Computed values

We ran DFT-r2SCAN on PdIn2Sn2 (I4_1/amd, #141) and found that its resistivity times mean free path along worst axis is 18.5 ×10⁻¹⁶ Ω m².
When NiOF3 (P-1, #2) is calculated with r²SCAN+U+rVV10, the elastic constant (C24) is -6.8 GPa, the elastic constant (C25) is 5.4 GPa, the elastic constant (C26) is 12.7 GPa, the elastic constant (C34) is 0.3 GPa, the elastic constant (C35) is 6.7 GPa and the elastic constant (C36) is 2.4 GPa.
We ran r²SCAN+U+rVV10 on Fr2LiCrCl6 (P-3m1) and found that its mean spins with what they induce (Cr) is 3 μB.
We ran DFT-r2SCAN on NbRh4Pt4 (I4/mmm) and found that its wavelength (dip in reflectance) is 610 nm and its reflectance (dip in reflectance) is 66 %.
We ran DFT-HSE06 on Lu2MgCrO6 (P-1) and found that its sizes of the largest moments within atomic spheres (Cr) is 1.68 μB.
When Nb3Mo5 (Im-3m, #229) is calculated with DFT-r2SCAN, the electrons per atom (filled shells, Nb 4d) is 4.1, the band centre from the Fermi level (filled shells, Nb 4d) is -2.27 eV, the electrons per atom (filled shells, Mo 4d) is 5.2 and the band centre from the Fermi level (filled shells, Mo 4d) is -2.27 eV.
We ran r²SCAN+rVV10 on RbGeH2 (C2, #5) and found that its nearest neighbours (Ge–H) is 1.60 Å and its nearest neighbours (Rb–H) is 2.86 Å.
When K3Pb2PaTe6 (C2/m) is calculated with r²SCAN+rVV10, the nearest neighbours (Pa–Te) is 3.02 Å, the nearest neighbours (Pb–Te) is 3.24 Å and the nearest neighbours (K–Te) is 3.45 Å.
When Sc3Rh2Pd (P4/mmm, #123) is calculated with DFT-r2SCAN, the wavelength (dip in reflectance) is 440 nm and the reflectance (dip in reflectance) is 28 %.
We ran DFT-r2SCAN on La6ScGe2S14 (P3, #143) and found that its bulk modulus is 63 GPa.
We ran DFT-r2SCAN on SrNi2Si2N (I4/mmm, #139) and found that its states at the Fermi level is 0.32 per eV per atom.
We ran DFT-r2SCAN on iridium monosilicide (IrSi) (P2_1/c, #14) and found that its shear modulus is 105 GPa, its Young's modulus is 273 GPa, its Poisson ratio is 0.30, its density is 13.3 g/cm³, its hydrostatic bulk modulus is 212 GPa and its universal anisotropy index is 0.80. When IrSi (Pnma) is measured, the density is 13.065 g/cm³ (X-ray).